DFT results

Compound & Case & Functional & Remark & Result \\
\hline
near-interfacial V_O in an amorphous HfO2/InGaZnO4 bilayer, both layers amorphous & 2.6 Å into the amorphous InGaZnO4 from interface 2, total charge 0, reaction: the O vacancy + H2 → 2 H on its cations & r2SCAN+rVV10 & one path at one site in one model; not checked against measurements & initial-state energy relative to the isolated neutral site and gas-phase H2 0.55 eV; ETS − E(site⁰) − E(H2, gas) 1.07 eV; EFS − E(site⁰) − E(H2, gas) 0.00 eV \\
gas-phase reaction BCl2(OPh) → BCl2 + OPh & - & PBE0-D3(BJ) & - & B-O internuclear distance to the outgoing ligand in the undissociated reactant 1.341 Å; total Wiberg-Mayer bond order to the leaving ligand 1.16; relaxed force constant of the dissociating bond 649 N/m; q_Bader(LG), reactant (LG = leaving group) -0.77 e; vertical electronic dissociation energy (unrelaxed fragments) 517 kJ/mol \\
amorphous-phase InGaZnO4 & Zn atom (with a share of the trapped electrons; neighbours O at 2.01, 2.01 and 2.26 Å; nearest metal Zn at 2.44 Å; 2.42 Å from the defect) at an O vacancy (charge 0; the missing O was bonded to 1 Ga and 2 Zn; nearest metals Zn at 1.8 Å, Zn at 2.4 Å, Ga at 3.5 Å, Zn at 3.6 Å and Zn at 3.6 Å) & LAK ΔSCF on r2SCAN geometries & not checked against measurements; a learned potential made the glass; it may ionize in a larger cell; includes a lasting rearrangement of the glass & ΔEB(Zn 2p) with respect to the pristine-film Zn average -0.78 eV \\
H2S/anatase-TiO2(001), clean surface & intact molecule, surface coverage 0.78 nm^-2 & r2SCAN+rVV10 & the real surface's reconstruction is left out; at best metastable, as a reacted form is lower in r2SCAN+rVV10; a bond of the surface opens & Q_Bader(adsorbate), net 0.12 e; adsorbate-induced shift of the vacuum level -0.02 eV \\